NbWMn4 (space group P-3m1) by PET-OMat-S (machine-learned potential) → elastic tensor component C44 70.90 GPa, Poisson's ratio from the Hill-averaged bulk and shear moduli 0.351, longitudinal sound velocity vl (polycrystalline) 5.507 km/s, transverse elastic wave velocity in the polycrystal 2.635 km/s, elastic-constant Debye temperature TD 377.3 K